DFT results

Sb2Ga3N3As2 [R3m] / LDA / E_form -0.25 eV/atom